Calculated properties

Pd(111) on Li2O(111) / r2SCAN+rVV10 / vertical distance across the interface 2.31 angstrom
Rh(111) on SrF2(111) (fluorite structure) / r2SCAN+rVV10 / vertical distance across the interface 2.38 angstrom